## HfO2 (Pca21), C on O's site next to La on Hf's site, charge 0, spin 1/2, on the O site with 4 Hf at a mean 2.18 Å, about C1 symmetry, nucleus: La with 7 O at 2.28 to 2.77 Å and 1 C at 2.58 Å, part of the defect, 2.58 Å from the atom with the most spin
r2SCAN on HSE06 geometries results
remark: the electron may be partly the host's own
Voronoi spin population of the atom: 0.016 electrons